Computed values

At the transition-state theory on rev-vdW-DF2//r2SCAN+rVV10 level, the reaction GeH4(g) → GeH3* + H* (dissociative adsorption) at the two atoms of one dimer (bare Ge and bare Ge) on clean Ge(001)-2×1, strained by +1.5% in its plane (2.64 nm² cell) (remark: r2SCAN+rVV10 missed its lab check on barriers) shows a log₁₀ of the rate of crossing the barrier from the gas, per free site, in s⁻¹, at p = 1 Torr and T = 300 °C of -0.1, a log₁₀ of the rate of crossing the barrier from the gas, per free site, in s⁻¹, at p = 1 Torr and T = 400 °C of 0.4, a log₁₀ of the rate of crossing the barrier from the gas, per free site, in s⁻¹, at p = 1 Torr and T = 500 °C of 0.7, a log10 k_ads→TS (k in s⁻¹) at 300 °C of 7.0, a log10 k_ads→TS (k in s⁻¹) at 400 °C of 7.8 and a log10 k_ads→TS (k in s⁻¹) at 500 °C of 8.4. According to ωB97M-V//ωB97X-D3(BJ), the gas-phase dissociation RuH2(CO)4⁺ (rearranged) → RuH2(CO)3⁺ (rearranged) + CO (remark: not checked against measurements; far from the other functionals) has an energy change on dissociation at 0 K of 1.17 eV.